First-principles data

| Crystal | Symmetry | Functional | Volume [Å³/atom] |
|---|---|---|---|
| AuNi2 | I4/mmm | r2SCAN | 13 |